DFT results

compound; symmetry; system; theory; remark; result
Ni3AgCu2Sn2; P-4m2; Ag_Cu (q = 0), 32-atom cell; r2SCAN+rVV10; -; density of states within about 0.4 eV of the Fermi level 0.487 states/eV per atom
CuSn2GaO4; C2/m; -; DFT-LDA; -; hole mass (harmonic mean over directions) 1.128 m_e
Mo4AsP3; Pm; -; optPBE-vdW; -; calculated band gap 0.0 eV
Hf4N5; I4/m; B_N (4-fold site), 1 in 20; GGA-PBEsol; -; substitution energy 4.4 eV
Sc5SnBi4 (110); I4/m; 13.2 Å film; BEEF-vdW; -; work function 4.5 eV
RbGaP; C2/m; -; GGA-PBEsol; -; formation energy -0.4 eV/atom
LaMn4Al8; C2/m; Zn_Al (10-fold site), 1 in 16; GGA-PBEsol; not the ground state; substitution energy 0.5 eV
Au2PdSn (100); I-4m2; 4.1 Å film; HSE; -; calculated band gap 0.0 eV
ScNiZn3; Pm-3m; Zn_i (q = 0), 30-atom cell, from the pure elements; PET-OMat-S (machine-learned potential); -; formation energy 1.1 eV
Co5NiAgCu; P2; V_Ag (q = 0), 32-atom cell; GGA-PBEsol; -; "density of states within about 0.4 eV of the Fermi level 1.194 states/eV per atom; spin polarisation near the Fermi level -72.00 %; net spin moment of the cell 36.43 μB; largest spin moment on one atom 1.840 μB"
Ba2Au4AgGa3; P-4m2; Ge_Ga (4-fold site), 1 in 12; r²SCAN; -; density of states within about 0.4 eV of the Fermi level 0.461 states/eV per atom
Mg2Cu; Fddd; Cu_Mg (q = 0) (site 2 of 2), 36-atom cell; r²SCAN; -; "mean outward shift of the defect site's first shell of neighbours -0.053 Å; largest shift of a host atom 0.206 Å"
beta-BaCu2S2; -; Sr_Ba, 1 in 5; r²SCAN; -; calculated gap between filled and empty levels 0.879 eV
cadmium polonide; F-43m; -; r2SCAN+D3(BJ); doubtful: it includes the strain energy of another functional's geometry; formation energy -0.3 eV/atom
CoCu2Al (010); C2/m; 5.4 Å film; r2SCAN+rVV10; -; "density of states within about 0.2 eV of the Fermi level 0.453 states/eV per atom; largest spin moment on one atom 1.837 μB"
La3IrPt2; C2/m; -; GGA-PBEsol; -; bulk modulus 97 GPa